Simulation summary

Formula  Space group  Case  Theory  Result
BaCaH2O2At2  Cm  -  DFT (PBEsol)  static dielectric constant 9.4
Ga4N3P  P-43m, No. 215  at the lattice parameters of Al4N3P  HSE06 hybrid DFT  theoretical minimum direct band gap 0.780 eV
Ta3NbPd8  C2/m  -  r2SCAN meta-GGA  N(E) within ~0.4 eV of E_F 0.573 states/eV per atom
MgHg3Se2Te2  Cmm2, No. 35  -  DFT (PBEsol)  heat of formation -0.36 eV atom⁻¹
LaRuRhP2  I-4m2, No. 119  -  HSE03  N(E) within ~0.2 eV of E_F 0.287 states/eV per atom
BeZn4S5  I-4m2  +2.4% biaxial strain in the (001) plane  r²SCAN+D3(BJ)  ⟨ε_∞⟩ 5.335; static refractive index n(0) averaged over directions 2.310; birefringence (n_e − n_o) -0.026
Ti2NiAl8  P4/mmm, No. 123  -  MACE-MPA-0 (machine-learned potential)  bulk modulus 115 GPa
BaZnGa  C2/m, No. 12  -  DFT (PBEsol)  longitudinal sound velocity v_l (polycrystalline) 3.058 km s⁻¹; v_t (polycrystal) 1.688 km s⁻¹; θ_D from the mean sound velocity 193.1 K